{"compound": "bare Ru(0001)", "system": "H2O adsorbed on a full inhibitor layer of methanethiol (bound by MeSH → CH3S* + ½ H2; 6.3 per nm²), 1.57 nm² cell", "method": "r2SCAN+rVV10", "shortest distance from the molecule's H to the surface's S [Å]": 2.36, "net Bader charge of the adsorbed molecule [e]": -0.06}